DFT results

formula; case; method; remark; result
β-Si3N4(0001) with NH2 and NH coverages of 6.0 and 6.0 nm⁻²; "band of the symmetric N-H stretch of hydrogen-bonded NH2 bonded to Si (mixed with the N-H stretch of weakly hydrogen-bonded NH bonded to two Si; one mode per cell) at the reacting site after the step N-H* + N-Hf(NH2)3* → (N)2Hf(NH2)2* + NH3 (earlier: HfCl4 binds at N-H and loses Cl as HCl, then NH3 replaces the grafted group's Cl with NH2, releasing HCl (three times)), 1.5 nm² supercell"; r2SCAN+rVV10; "not checked against measurements; the product may have lower forms"; infrared intensity (per cell, field normal to the surface) 10 km/mol
organosilicate glass (SiCOH) with 25% of its bridges as Si-CH2-Si (Si32C16O48H32 model); reaction Si-O + H2S → Si-SH + H-O of one molecule with one Si-O bond, site selected as typical, Si–O distance 1.62 Å, first shell of 4 O for the attacked Si and 2 Si for the leaving O, Si–O–Si = 136°; transition-state theory on r2SCAN+rVV10; "not checked against measurements; the glass is a bond-switching model; leaves out any barrier to the bond's final parting; no tunnelling or back reaction"; "log10 of the prefactor in s⁻¹ (including the zero-point term, 25 °C) 12.2; log10 of the rate constant in s⁻¹ (once the molecule is beside the bond, 400 °C) -1.8; log10 of the rate per bond in s⁻¹ (in equilibrium with the gas at 1 bar, 400 °C) -13.2; log10 of the prefactor in s⁻¹ (including the zero-point term, 400 °C) 12.4; log10 of the rate constant in s⁻¹ (once the molecule is beside the bond, 900 °C) 4.3; log10 of the rate per bond in s⁻¹ (in equilibrium with the gas at 1 bar, 900 °C) -5.4"